DFT results

Q: What does r²SCAN+rVV10 give for NbSnS₂Se₂ [C2/m]?
A: The lattice constant a is 6.213 Å, the lattice constant b is 3.586 Å, the lattice constant c is 12.13 Å, the density is 5.328 g/cm³, the mean distance to the nearest neighbour is 2.585 Å and the mean distance from Sn to its 6 nearest neighbours is 2.554 Å.

Q: What does LDA give for Cu₁₀Sn₃ [P6₃/m]?
A: The density of states within about 0.4 eV of the Fermi level is 0.232 states/eV per atom.